Within SevenNet-l3i5+D3(BJ) (machine-learned potential), neutral v_Ga (site 2 of 5) in InGa₅As₅Sb (No. 6) (24 atoms per supercell, pure elements as reference) is found to have a defect formation energy of 1.97 eV.
Neutral v_In (site 1 of 2) in In₂GaAl₄P₇ (No. 8) (28 atoms per supercell, pure elements as reference) was studied in optB88-vdW (remark: doubtful: it includes the strain energy of another functional's geometry), where its defect formation energy equals 3.74 eV.